First-principles data

Task: estimate the r²SCAN result for BaMgRhIn2 (space group P4/mmm).
Answer: plasma energy ħω_p 2.73 eV, root-mean-square Fermi velocity 3.96 ×10⁵ m/s, ρ0λ product 29.7 ×10⁻¹⁶ Ω m², ħω_p,min 2.73 eV, largest principal value of ωp 2.74 eV and best-axis ρλ 29.7 ×10⁻¹⁶ Ω m²